DFT results

At the hybrid DFT (HSE06) level, a Ti dopant on a Mg site in a-Mg₁₄.₂₉Al₂₈.₅₇O₅₇.₁₄ (remark: this method missed its lab check; a learned potential made the glass) shows a standard deviation over sites of the vertical level above valence band (charge +2 to +1) of 0.42 eV, a standard deviation over sites of the vertical level above valence band (charge +1 to +2) of 0.29 eV and a standard deviation over sites of the vertical level above valence band (charge 0 to +1) of 0.33 eV.

According to r2SCAN+rVV10, a-B₇₆Si₁₉H₅ (mass density 1.987 g cm⁻³) (remark: a learned potential made the glass) has a Young's modulus of 158.324 GPa, a mean coordination of 5.458, a mean bond length of 1.888 Å, a formation energy of 0.282 eV/atom and a pressure of -4.783 GPa.